Computed values

compound; space group; case; theory; remark; result
4Hb-TaS2; P63/mmc; -; revTPSS; -; calculated band gap 0.00 eV
tetragonal Mg4CaGe3; P4/mmm, No. 123; -; DFT (PBEsol); -; "density of states within about 0.2 eV of the Fermi level 0.228 states/eV per atom; shear modulus (Hill average) 31.40 GPa; Young's modulus (Hill average) 78.56 GPa; elastic constant C11 104.6 GPa; elastic constant C12 19.42 GPa; elastic constant C13 29.07 GPa"
Na2Ga2S2TeSe; Pm; -; r2SCAN meta-GGA; -; hole mass (harmonic mean over directions) 0.657 m_e
NaAl2S3I; Cm; -2.25% biaxial strain in the (001) plane, other dimensions held; HSE06 hybrid DFT; -; calculated band gap 3.45 eV
trigonal silver aluminum disulfide; P3m1, No. 156; -; DFT (PBEsol); without LO-TO splitting; top optical phonon 445 cm-1
SnSi4Ge2C; Pm; +1% biaxial strain in the (001) plane; HSE06 hybrid DFT; -; volume 19.7 Å³/atom
rhombohedral AlGa4N4P; R3m, No. 160; -; DFT (PBEsol); -; energy of formation -0.51 eV/atom
BeCuAgSnTe4; I-4; -; HSE06 hybrid DFT; doubtful; calculated band gap 0.38 eV
tetragonal beryllium monoxide; P4_2/mnm, No. 136; +1.2% biaxial strain parallel to (001); r2SCAN+rVV10; -; "energy relative to the unstrained cell 2.464 meV/atom; mean in-plane stress, positive in tension 5.071 GPa"
rhombohedral CsSbI6; R-3m, No. 166; -; r2SCAN meta-GGA; -; "density 4.641 g/cm³; mean distance to the nearest neighbour 3.029 Å; lattice constant a 11.46 Å; lattice constant c 9.587 Å; mean distance from the I site to its first shell of neighbours 2.905 Å"
tetragonal GeSi7; P-4m2, No. 115; -; PBEsol0; -; calculated band gap 1.73 eV
tetragonal Pt2Na3KH4; P-4m2, No. 115; -; r2SCAN meta-GGA; -; volume 18.5 Å³/atom
tetragonal SnZnAg2Te4; I-4, No. 82; -; r2SCAN+SOC; -; energy of formation -0.27 eV/atom
Cs2Rb2NaLi3S4; Fmm2; -; PET-OMat-S (machine-learned potential); without LO-TO splitting; top optical phonon 337 cm-1
tetragonal Ga2IrRhBa; I-4m2, No. 119; -; PET-OMat-S (machine-learned potential); -; "elastic constant C44 36.70 GPa; Poisson's ratio (Hill average) 0.220; longitudinal speed of sound in a polycrystal 3.399 km/s; transverse speed of sound in a polycrystal 2.037 km/s; elastic Debye temperature 241.6 K"
tetragonal WCr3Sb8; P422, No. 89; -3.6% (110) biaxial strain, out-of-plane dimension fixed; PET-OMat-S (machine-learned potential); -; "energy relative to the unstrained cell 46.31 meV/atom; mean in-plane stress, positive in tension -10.24 GPa"